Simulation summary

The etch step *NbF4 + *F → NbF5(g) (the Nb is an adatom, and takes F from the terrace) on Nb(110) bearing 7.3 terrace F per nm² (1.23 nm² cell) was studied in transition-state theory on RPBE//r2SCAN+rVV10 (remark: not checked against measurements; a higher saddle may lie on the way; the products lie above the transition state), where its log10 of the first-order rate constant k (s⁻¹) for crossing the barrier at 25 °C equals -2.8, its log10 of the first-order rate constant k (s⁻¹) for crossing the barrier at 250 °C equals 3.9 and its log10 of the first-order rate constant k (s⁻¹) for crossing the barrier at 600 °C equals 7.5.

Within transition-state theory on HSE06-D3(BJ)//r2SCAN+rVV10 with a ωB97M-V cluster correction, the reaction H* + H* → H2(g) (recombinative desorption) with one atom from each of two neighbouring top atoms that aren't dimerised (GeH-H and GeH-H) on H-covered Si(001)-2×1, with its top two layers of Ge (2.36 nm² cell) (remark: r2SCAN+rVV10 missed its lab check on barriers; a lower path may exist) is found to have a base-10 logarithm of the barrier-crossing rate constant in s⁻¹ at 400 °C of -1.9, a base-10 logarithm of the barrier-crossing rate constant in s⁻¹ at 600 °C of 1.9, a base-10 logarithm of the barrier-crossing rate constant in s⁻¹ at 800 °C of 4.3 and a base-10 logarithm of the barrier-crossing rate constant in s⁻¹ at 1000 °C of 5.9.